Computed values

Formula & Symmetry & System & Functional & net spin moment [μB/atom] & expt. \\
\hline
beta-Co & - & P = 10 GPa & r2SCAN & 1.80 & Co (close-packed cubic, Fm-3m) at ambient pressure: saturation moment per atom = 1.7 μB \\
Sb$_2$TiScO$_6$ & Pmm2 & - & PBEsol & 0.06 & - \\